When a Rb-for-Fr substitution (Rb_Fr) in FrScSe2 (space group P63/mmc) (sublattice concentration 1/8) is calculated with hybrid DFT (HSE06) (remark: doubtful: it includes the strain energy of another functional's geometry), the substitution energy E_sub is -0.21 eV.

We ran r²SCAN+SOC on HfZrTi2As2 (space group Cmcm) and found that its heat of formation is -1.05 eV atom⁻¹.

We ran hybrid DFT (HSE06) on a S-for-Se substitution (S_Se) (5-fold site) in SrLuCuSe3 (space group Cmcm) (sublattice concentration 1/18) and found that its substitution energy E_sub is -0.20 eV.

When a neutral missing Au atom (v_Au) in Nb6RhAu (space group Pm-3) (32-site supercell) is calculated with r²SCAN+D3(BJ), the DOS within ~0.4 eV of EF is 0.949 states/eV per atom.